| compound | space group | method | result |
|---|---|---|---|
| HfPdPtAl | F-43m | MACE-MPA-0 (machine-learned potential) | average volume per atom 16.6 A^3/atom |
| Co2Ag2Cu3 | I4mm | PET-OMat-S (machine-learned potential) | K0 131 GPa |